Computed values

Compound; Symmetry; Functional; Atomic volume [Å³ per atom]
Cs2Ba2BiSb; P-4m2; HSE06; 53.8
Sn2CuIn; P4/mmm; PBEsol; 22.2
Pb2CuS3; Immm; LDA; 21.4
LaAu4Pd; F-43m; TM; 19.5
Rb2AgBi; Cmcm; r²SCAN+SOC; 39.7
W5Mo; P-3m1; HSEsol+SOC; 15.5
Ca2OTe; I-42d; r2SCAN; 24.5
ScMgAu2; P4/mmm; r²SCAN+SOC; 18.4